Compound; Symmetry; Method; Largest atomic moment [μB]; Magnetisation [T]; Size of the spin polarisation at Fermi level [%]; Lead of parallel spins over the best other order [meV per magnetic atom]
monoclinic NiHg7OF; #12; r2SCAN meta-GGA; 1.56; 0.00; 0.0; -44